First-principles data

According to HSE06, ScAsS (Pnma, orthorhombic) has a calculated minimum vertical gap between the valence and conduction bands of 0.74 eV and a bandgap calculated with spin–orbit coupling (SOC) of 0.46 eV.

At the r²SCAN level, KCu₂VS₄ (Ama2, orthorhombic) shows a calculated minimum vertical gap between the valence and conduction bands of 1.35 eV.

At the HSE06 level, BaSr₂CaCl₈ (Pmmm, orthorhombic) shows a calculated minimum vertical gap between the valence and conduction bands of 6.59 eV and a bandgap calculated with spin–orbit coupling (SOC) of 6.59 eV.

According to r²SCAN+U, Ba₂AcPuO₆ (P2₁/c, monoclinic) has a calculated minimum vertical gap between the valence and conduction bands of 2.11 eV and a bandgap calculated with spin–orbit coupling (SOC) of 2.02 eV.

According to HSE06, SrCF (C2/m, monoclinic) has a calculated minimum vertical gap between the valence and conduction bands of 5.20 eV and a bandgap calculated with spin–orbit coupling (SOC) of 5.01 eV.

According to HSE06, MgInF₅ (C2/c, monoclinic) has a calculated minimum vertical gap between the valence and conduction bands of 7.07 eV and a bandgap calculated with spin–orbit coupling (SOC) of 7.07 eV.

At the r²SCAN level, CsKTcF₆ (P3̄1c, trigonal) shows a calculated minimum vertical gap between the valence and conduction bands of 4.31 eV.

At the HSE06 level, Pm(CN₂)Cl (P2₁/m, monoclinic) (remark: 4f levels left out) shows a calculated minimum vertical gap between the valence and conduction bands of 4.91 eV.

According to r²SCAN+rVV10, Fr₃Sb (Fm3̄m, cubic) has a calculated minimum vertical gap between the valence and conduction bands of 1.04 eV, a bandgap calculated with spin–orbit coupling (SOC) of 0.57 eV and a calculated smallest same-k valence-to-conduction gap with SOC of 0.86 eV.

At the HSE06 level, IrI₂Cl (C2/m, monoclinic) shows a calculated minimum vertical gap between the valence and conduction bands of 2.37 eV, a bandgap calculated with spin–orbit coupling (SOC) of 2.25 eV and a calculated smallest same-k valence-to-conduction gap with SOC of 2.34 eV.

At the r²SCAN+U level, V₂F₇ (P2₁, monoclinic) shows a calculated minimum vertical gap between the valence and conduction bands of 0.20 eV.

According to HSE06, AgPuTiS₄ (Imma, orthorhombic) has a calculated minimum vertical gap between the valence and conduction bands of 0.14 eV.